- H-covered In0.5Ga0.5P(001)-2×2, band of the bend of PH bonded to Ga, In and P (the higher in wavenumber of 2 such; one mode per cell) at the reacting site before the step Zn(CH3)2(g) + H* → ZnCH3* + CH4(g) (at a surface P atom; with one H on each dimer), 1.3 nm² cell: PBEsol harmonic wavenumber 717 cm-1
- cubic gallium arsenide [No. 216], Ge substituting for As at the As-core Lomer edge dislocation, Burgers vector 1/2⟨110⟩, line along ⟨110⟩, glide plane (001), core structure: 5/7 ring, one defect per 16.0 Å of line: HSE06 on r2SCAN geometries (remark: the same calculation in r2SCAN missed its lab check in Si; includes the potential of a charged line, which depends on the cell; the crystal between the cell's cores is strongly sheared) binding energy to the dislocation (positive if they attract, Fermi level 0.28 eV above the valence band) 0.78 eV, binding energy to the dislocation (positive if they attract, Fermi level 0.69 eV above the valence band) 0.78 eV